DFT (LDA) run on cubic Li2CdSi (Fm-3m) finished: bulk modulus = 59 GPa
PET-OMAD-S (machine-learned potential) run on rhombohedral Pd3Cu2 (R-3m) finished: bulk modulus = 177 GPa